Simulation summary

Q: What does HISS give for the oxygen interstitial (O_i) in the vicinity of the SiO2–4H-SiC(11-20) interface (1.7 Å into the 4H-SiC from interface 2, bonded to 3 Si at charge +2, bonded to 1 C + 1 Si at charge -2) (remark: one site in one model; a metastable level in HSE06; includes a wider rearrangement of the stack; the defect moves or rebonds away from this site; the same calculation in HSE06 missed its lab check)?
A: The thermodynamic transition level ε(+1/0) relative to the 4H-SiC valence band maximum is 0.55 eV.